Simulation summary

According to HSE06, triclinic CdRbSbBr₃Cl₃ (#1) (remark: doubtful: it includes the strain energy of another functional's geometry) has a mixing enthalpy with respect to P312 RbCdSbCl₆ and P312 RbCdSbBr₆ of 0.467 meV per atom.